Calculated properties

crystal  system  method  remark  ΔΔE_ads vs. clean surface (positive = weaker binding) [eV]
adsorbed N2H4 on Mo(110) (cyclopentadienyl precoverage 2.3 nm⁻²)  slab area 1.75 × 10⁻¹⁴ cm² per cell  r2SCAN+rVV10//rev-vdW-DF2  the same calculation in rev-vdW-DF2 missed its lab check on clean surfaces; the clean surface's cell may differ in width  0.51
Ru(chd)(CO)3 adsorbed on Al-terminated RuAl(100) precovered with 14.9 Al per nm²  1.61 nm² cell, chd: 1,3-cyclohexadiene  r2SCAN+rVV10//rev-vdW-DF2  the same calculation in rev-vdW-DF2 missed its lab check on clean surfaces; the surface itself rearranges; the layer is metastable; it binds differently on the clean surface  -0.11
atomic Cl adsorbed on Si-terminated NiSi2(111) precovered with 3.3 (EtCp) per nm²  slab area 1.54 × 10⁻¹⁴ cm² per cell  rev-vdW-DF2  this method missed its lab check on clean surfaces; the layer rearranges into a lower form than its reference; the search may have missed a lower arrangement of the layer; the clean surface's cell may differ in width  0.36
H2 adsorbed on the (111) face of iridium with an existing adlayer of 1.2 EtCp/nm²  slab area 1.61 × 10⁻¹⁴ cm² per cell  rev-vdW-DF2  this method missed its lab check on clean surfaces; the clean surface's cell may differ in width  -0.04